Computed values

formula, symmetry, method, result
Ca3Cd2O5, Immm, DFT-HSE06, computed band-gap energy 3.38 eV
Ba3AlO, Imma, SCAN, formation energy -1.21 eV per atom
K2Ba2Te3, I213, r2SCAN+rVV10, net magnetization 0.00 μB per atom
BaReO3, P63/mmc, DFT-HSE06, computed min. direct gap 2.50 eV; computed E_g^SOC 2.17 eV